First-principles data

DFT (PBEsol) predicts that a Cl-for-N substitution (Cl_{N}) (next to 3 Mo and 3 W) in tantalum tungsten molybdenum nitride (TaWMoN₃) (space group P3m1) (1 out of 12) has a DOS within ~0.4 eV of EF of 0.345 states/eV per atom.
DFT (PBE) gives ordered Hf₀.₂₅Ti₀.₇₅N (space group C2/m) a DOS within ~0.4 eV of EF of 0.405 states/eV per atom.
DFT (PBE) predicts that a Ta-for-Nb substitution (Ta_{Nb}) (site 1 of 2) in niobium titanium nitride (Nb₄TiN₅) (space group I4/mmm) (1 out of 20) has a DOS within ~0.4 eV of EF of 0.458 states/eV per atom.
PBE+D3(BJ) predicts that neutral O at an interstitial site (Oᵢ) in WVS₂Se₂ (space group P3m1) (cell size N_atoms = 24) (remark: doubtful) has a DOS within ~0.4 eV of EF of 0.259 states/eV per atom and a spin polarization around the Fermi energy of -3.26 %.
DFT (PBEsol) predicts that a Cd-for-Mg substitution (Cd_{Mg}) (site 2 of 2) in ordered Sr₀.₅Ca₀.₅Mg₂ (space group P6₃mc) (Cd doping level: 12.5%) has a DOS within ~0.4 eV of EF of 0.714 states/eV per atom.
DFT (PBE) predicts that ZrSc3InGa (space group P3m1) has a DOS within ~0.4 eV of EF of 1.091 states/eV per atom and an enthalpy of mixing ΔH_mix from the P6̄m2 end members Sc₄InGa and Zr₄InGa of 7.542 meV atom⁻¹.
DFT (PBEsol) predicts that a Si-for-As substitution (Si_{As}) in lanthanum rhodium arsenide (LaRhAs) (space group I4₁md) (Si doping level: 10%) has a DOS within ~0.4 eV of EF of 0.592 states/eV per atom.
PBE+SOC gives a Zn-for-Au substitution (Zn_{Au}) (site 2 of 3) in intermetallic Au₅CuSn₆ (space group P3̄m1) (Zn doping level: 20%) a DOS within ~0.4 eV of EF of 0.364 states/eV per atom.